First-principles data

Crystal, Case, Functional, Remark, "E_seg at the most stable site (reference: most stable site in bulk Cu, negative = bound) [eV]"
fcc Cu Σ27 (115)[1-10] STGB with Ta, solute coverage 1.0 atoms/nm², r²SCAN, this method missed its lab check; may depend on the cell's size, -0.57